Calculated properties

When a surface Hf atom (bonded to 6 O, and to F of the adsorbate; 1.7 Å below the adsorbate-free surface's top heavy atom; Hf-O 1.96 to 2.56 Å, Hf-adsorbate F 2.33 Å) beside reacted NF3 (split into FN (on O) and 2 × F (on Hf)) on hydroxylated monoclinic HfO2(-111), with 2.3 terminal OH and 2.3 bridging OH per nm² (coverage 0.76 per nm²) is calculated with PBEsol ΔSCF on r2SCAN+rVV10 geometries (remark: its lab check passed, but had no case like this; its calibration, in a metal, may not carry over; other products may be lower; less sure for a transition metal in a compound), the Hf 4f7/2 binding energy (referenced to the vacuum level of the adsorbate-free surface, calibrated to one measured line) is 21.48 eV.

When NH3 adsorbed on Ir(111) precovered with 5.8 NH per nm² (1.03 nm² cell) is calculated with rev-vdW-DF2, the shortest N-Ir distance (adsorbate N, surface Ir) is 2.17 angstrom and the longest N–H bond in the adsorbed species is 1.03 angstrom.

We ran harmonic transition-state theory on RPBE//rev-vdW-DF2 on the reaction Ru(C6H6)(chd)* → Ru(C6H6)* + chd* on Ru(0001) precovered with 7.5 O per nm² (1.59 nm² cell, chd: 1,3-cyclohexadiene) (remark: may be too fast, as any rise to the separated fragments isn't counted) and found that its base-10 logarithm of the reaction probability per incident gas molecule at 300 °C, if not blocked by the layer is -43.0.

We ran PW6B95-D3(BJ)//ωB97X-D3(BJ) on the gas-phase reaction Al(CH3CH(CH3)O)(CH3)2 + SiH(OSiH3)3 → Al(Si(OSiH3)3)(CH3CH(CH3)O)(CH3) + CH4 (second reactant: a molecular model of a hydride; surface modeled: silica) (remark: not checked against measurements) and found that its H(products) − H(reactants) at 298 K is -2.5 kJ/mol.

We ran DD-PBE0 on r2SCAN geometries on an added lithium atom in amorphous SiOₓ at x = 1.5 (net charge +1, Fermi energy at midgap, cell average over ground-state sites) (remark: not checked against measurements; the glass is a bond-switching model) and found that its E_sol vs. isolated Li atom is -2.64 eV.

When a Zn atom (with a share of the trapped electrons; neighbours O at 1.94, 1.98 and 2.21 Å; nearest metal In at 2.71 Å; 4.77 Å from the defect) at interstitial H (charge -1; as a hydroxyl; nearest metals In at 2.6 Å, Zn at 2.7 Å, In at 2.7 Å, In at 2.7 Å and In at 2.8 Å) in a-InGaZnO (In:Ga:Zn = 2:1:2) is calculated with r2SCAN (remark: a learned potential made the glass; it may ionize in a larger cell; metals trap two of the electrons, and in HSE06 such forms are almost never as stable as charge +1; includes a lasting rearrangement of the glass), the increase in s-electron count within the atomic sphere relative to the same atom without the defect is 0.05.

When the [GeF₂(OH)₄]²⁻ dianion in the aqueous phase (oct., spin mult. 1) is calculated with B3LYP-D4/C-PCM with no outer waters, the d(O–H) of the most positively charged hydrogen is 0.968 angstrom, the zero-point energy is 149.0 kJ/mol and the coordination number of the Ge center is 6.

We ran r2SCAN on a N interstitial (Nᵢ) in InGaZnO₄ [P2/m, monoclinic] (cation-ordered structure, total magnetic moment 0 μB for q = +5 and 1 μB for q = +4) (remark: one charge is never the lowest (negative U); an unsure charge correction; the carrier changes its orbital on the way; one charge would lose its carrier to a band; from an extrapolated curve; such barriers missed their lab check, and real ones can be far lower) and found that its Marcus-theory energy barrier to electron capture, initial charge +5 is 0.19 eV and its non-radiative hole-capture barrier by Marcus theory, starting from charge state +4 is 0.79 eV.

When the dissociative attachment process e + SeCl₄ → Cl⁻ + SeCl₃ in the gas phase is calculated with r2SCAN-D4//ωB97X-D3(BJ) (remark: not checked against measurements), the thermochemical threshold at 0 K is -1.69 eV.

We ran HSE06 ΔSCF on r2SCAN+rVV10 geometries on a C atom (in C10H14IrO4; bonded to O and 2 C; C-O 1.28 Å, C-C 1.40 to 1.50 Å; one of 2 alike) of the adsorbed product of the step O-H* + Ir(acac)3 → O-Ir(acac)2* + Hacac on hydroxyl-covered (0001) face of alpha-Al₂O₃ bearing 15.3 bridged OH groups per square nanometre (θ = 0.73 nm⁻²) (remark: not checked against measurements; the product may have lower forms; less sure, as electrons probably drifted into a level that the hole pulls down) and found that its core-level C 1s binding-energy shift (relative to C bonded to O and 2 C in gaseous Ir(acac)3) is -0.63 eV.

When a single Au atom adsorbed on clean AlN(101̄0) is calculated with r2SCAN+rVV10 (remark: this method missed its lab check on metal adatoms), the adatom binding energy relative to the free atom (negative = bound) is -2.431 eV.

When B on Mg's site in MgO [Fm-3m] (with the pure elements as reservoirs) is calculated with HSE06 (remark: not checked against measurements), the defect formation energy at mid-gap is 3.33 eV, the equilibrium charge state for a mid-gap Fermi level is 1 e, the charge-state +1 formation energy (EF at the VB maximum) is 0.06 eV, the charge-state 0 formation energy (EF at the VB maximum) is 5.76 eV and the charge-state -1 formation energy (EF at the VB maximum) is 12.01 eV.

When Al/Sc-terminated Al₃Sc(111) with adsorbed AlBrCl₂ is calculated with detailed balance with unit sticking on RPBE//rev-vdW-DF2 (remark: the same calculation in rev-vdW-DF2 missed its lab check on binding energies), the log10 of the desorption rate constant in s⁻¹ at 200 °C is 6.2, the log10 of the desorption rate constant in s⁻¹ at 300 °C is 8.0 and the log10 of the desorption rate constant in s⁻¹ at 400 °C is 9.1.

When an I atom (bonded to Hf; I-Hf 2.69 Å; one of 2 alike) of intact adsorbed HfI4 on amorphous SiO₂ with a surface OH density of 4.1 nm⁻² (θ = 0.69 nm⁻²) is calculated with r2SCAN on r2SCAN+rVV10 geometries (remark: one small patch, and a learned potential made the glass; the surface is metastable, as it has a lower form), the I Bader charge (ground state) is -0.49 e, the Bader charge of I with the core hole (hole charge included) is 0.14 e, the extra electrons in the adsorbate's Bader volumes with the core hole relative to the ground state (overestimate of charge transfer) is 0.09 and the range of initial-state I 3d5/2 core-level shifts among like atoms (max − min) is 0.05 eV.

When an isolated pair of neutral Rb and Sn atoms (lowest electronic state found, spin-unrestricted) is calculated with scalar-relativistic r2SCAN, the net number of unpaired electrons at 1.3 Å is 1, the net number of unpaired electrons at 1.4 Å is 1, the net number of unpaired electrons at 1.5 Å is 1, the net number of unpaired electrons at 1.6 Å is 1, the net number of unpaired electrons at 1.8 Å is 1 and the net number of unpaired electrons at 2 Å is 1.

When the reaction HfCp2Me2 → Hf(C5H5)2Me* + Me* (HfCp2Me2 = bis(cyclopentadienyl)dimethylhafnium) on bare TiN(100) surface (cell footprint 1.16 nm²) is calculated with RPBE//r2SCAN+rVV10 (remark: r2SCAN+rVV10 missed its lab check on barriers), the reaction barrier from the adsorbed state is 1.38 eV and the ETS relative to the separated reactants is 1.83 eV.

When the reaction Mo((CH3)3CNH)(NH2)* → Mo((CH3)3CNH2)(NH)* on Mo/N-terminated β-Mo2N(001) is calculated with harmonic transition-state theory on RPBE//rev-vdW-DF2, the decadic logarithm of the backward rate coefficient in s⁻¹ at 300 °C is 4.2.

When the gas-phase dissociative ionization e⁻ + Hf(NH2)(NMe2) → Hf(NH2)⁺ + NMe2 + 2 e⁻ is calculated with ωB97M-V//ωB97X-D3(BJ) (remark: not checked against measurements; spin-contaminated), the thermochemical threshold at 0 K is 10.13 eV.

We ran transition-state theory on r2SCAN+rVV10 on the etch step (*N)2(*NH)GeF + HF(g) + H2O(g) → (*N)2GeF2···*NH2 + H2O(g) (HF adding across the Ge-N back bond (to *NH), with H2O as the proton's relay; Ge in place of the reacting Si atom) on β-Si₃N₄(0001) surface with 6.0 NH₂ groups and 6.0 NH groups per nm² (computational cell spanning 1.50 nm² in the surface plane) (remark: this method missed its lab check on barriers) and found that its log10 of the forward rate constant (s⁻¹) at 25 °C, starting from the adsorbed reactant is -3.2, its log10 of the forward rate constant (s⁻¹) at 250 °C, starting from the adsorbed reactant is 3.2 and its log10 of the forward rate constant (s⁻¹) at 600 °C, starting from the adsorbed reactant is 6.7.

We ran PBE0-D3(BJ)//ωB97X-D3(BJ) on the gas-phase ion-pair formation e⁻ + SnMe3(OCH2CF3) → SnMe2(OCH2CF3)⁺ + CH3⁻ + e⁻ (remark: not checked against measurements) and found that its thermochemical threshold at 0 K is 9.49 eV.

We ran B2GP-PLYP-D3(BJ)//ωB97X-D3(BJ) on gaseous IrBr3⁺ (quartet, cation of: iridium tribromide) (remark: a ground state's spin is unsure) and found that its electronic energy of the S = 1/2 state relative to the S = 3/2 state is -0.03 eV.

We ran HSE06 (relaxed in HSE06) on N_O in amorphous Ga-Zn oxide (Ga:Zn = 1:5) (O site originally coordinated by four Zn atoms at 1.93, 1.95, 1.95 and 2.02 Å) (remark: a learned potential made the glass; not checked against measurements, and a related check on crystals missed; one site in one model) and found that its reaction energy for filling the oxygen vacancy with ½N₂ (charge state 0 → -1, Fermi level at the CBM, negative if favorable) is -0.12 eV and its reaction energy for filling the oxygen vacancy with ½N₂ (charge state +2 → -1, Fermi level at the CBM, negative if favorable) is -2.25 eV.

When an originally bare rutile-type SnO₂(110) slab with 3.1 O nm⁻² removed and 2 Cl added in place of each (simulation cell with a 1.29 nm² cross-section parallel to the surface) is calculated with rev-vdW-DF2//r2SCAN+rVV10 (remark: sensitive to the slab's thickness), the change in vacuum level on surface modification, aligned to the potential in the slab interior is 0.36 eV.

We ran r2SCAN+rVV10 on one Rh atom on free-standing monolayer h-BN with a 21.8° tilt boundary of pentagons and heptagons, with N-N bonds (at the transition state for passing through) (remark: the highest hop lies on one face, not in the crossing) and found that its Δz from the sheet mid-plane (positive upward) is 1.81 angstrom, its Bader partial charge of rhodium is 0.30 e, its site-projected moment of Rh (Hirshfeld scheme) is 0.58 Bohr magnetons, its N↑ − N↓ is 1 Bohr magnetons, its distance of closest approach between Rh and N atoms is 1.92 angstrom and its distance of closest approach between Rh and B atoms is 2.17 angstrom.